a-InGaZnO4, H atom (of a hydroxyl; nearest O at 0.972 and 2.10 Å; its O has Zn at 1.95 Å (which has 4 O), Zn at 2.17 Å (4 O), In at 2.27 Å (6 O)) at interstitial H (charge -1; as a hydroxyl; nearest metals Zn at 2.3 Å, In at 2.4 Å, Zn at 2.4 Å, Zn at 2.5 Å and Zn at 2.8 Å) by r²SCAN (remark: such values missed their lab check, which had only other elements; a learned potential made the glass; it may ionize in a larger cell; metals trap two of the electrons, and in HSE06 such forms are almost never as stable as charge +1; includes a lasting rearrangement of the glass) -> ²H quadrupole coupling constant C_Q 0.277 MHz, asymmetry parameter η of the electric field gradient tensor 0.04